First-principles data

KInO in C2/m was studied in HSE06, where its calculated energy gap equals 0.93 eV. Within r2SCAN+U, monoclinic ZrMn₂₄Si₇O₃₂F₁₆ in Cm is found to have an incompressibility of 113 GPa.